DFT results

In$_4$AlGaSe$_3$S$_3$ in No. 8 by DFT (LDA) (remark: doubtful) -> CBM effective mass 0.24 m₀